First-principles data

| Compound | Space group | Case | Theory | Result |
|---|---|---|---|---|
| titanium monosilicide | No. 65 | neutral Ti vacancy (VTi), 32-atom cell | DFT (PBE) | density of states within about 0.4 eV of the Fermi level 0.651 states/eV per atom |
| Ti4ZrHfN6 | No. 2 | neutral O at an interstitial site (O_i), 24-atom cell | r2SCAN+D3(BJ)-ATM | density of states within about 0.4 eV of the Fermi level 0.350 states/eV per atom |
| TaWMo2P4 | Pmm2 | - | r2SCAN meta-GGA | density of states within about 0.4 eV of the Fermi level 0.358 states/eV per atom |
| TaWO4 | No. 113 | F substitutional on O (FO) (next to 2 Ta and 1 W), 1 in 16 | DFT (PBE) | density of states within about 0.4 eV of the Fermi level 0.341 states/eV per atom |
| Al3CuPt | No. 156 | neutral Cu-on-Al antisite (CuAl) (next to 3 Cu and 3 Pt), 30-atom cell | DFT (PBE) | density of states within about 0.4 eV of the Fermi level 0.216 states/eV per atom |
| PtRu2 | No. 155 | Pd substitutional on Ru (PdRu) (next to 6 Pt and 6 Ru), 1 in 16 | r2SCAN meta-GGA | density of states within about 0.4 eV of the Fermi level 1.154 states/eV per atom |
| filled skutterudite Os4LaAs12 | - | neutral Os vacancy (VOs), 34-atom cell | DFT (PBE) | density of states within about 0.4 eV of the Fermi level 0.226 states/eV per atom |
| NbTaCN | No. 25 | P substitutional on N (PN) (next to 2 Nb and 4 Ta), 12.5% P | DFT (PBEsol) | density of states within about 0.4 eV of the Fermi level 0.359 states/eV per atom |
| Be6P2BiAs | No. 42 | - | DFT (PBE) | density of states within about 0.4 eV of the Fermi level 0.077 states/eV per atom; shear modulus (Hill average) 51.97 GPa; Young's modulus (Hill average) 127.8 GPa; highest zone-centre vibration of the computed cell 555.2 cm⁻¹; Poisson's ratio (Hill average) 0.229; longitudinal speed of sound in a polycrystal 5.805 km/s |
| B1 titanium carbide | - | - | DFT (PBEsol) | density of states within about 0.4 eV of the Fermi level 0.155 states/eV per atom |
| W | Im-3m | neutral H interstitial, 32-atom cell | DFT (PBEsol) | density of states within about 0.4 eV of the Fermi level 0.474 states/eV per atom |
| HfWSe2Te2 | No. 187 | - | rev-vdW-DF2 | density of states within about 0.4 eV of the Fermi level 0.412 states/eV per atom |
| Tl2Zr3Mg3 | No. 38 | Nb substitutional on Zr (NbZr) (site 1 of 2), 8.33% Nb | DFT-LDA | density of states within about 0.4 eV of the Fermi level 0.699 states/eV per atom |
| NbWS4 | - | neutral Nb vacancy in a sheet, 36-atom cell | GFN1-xTB (tight binding) | density of states within about 0.4 eV of the Fermi level 0.558 states/eV per atom |
| Si3C2Ge | No. 4 | - | DFT-LDA | density of states within about 0.4 eV of the Fermi level 0.166 states/eV per atom |
| Sn2Si3C2Ge3 | No. 1 | - | r2SCAN meta-GGA | density of states within about 0.4 eV of the Fermi level 0.107 states/eV per atom |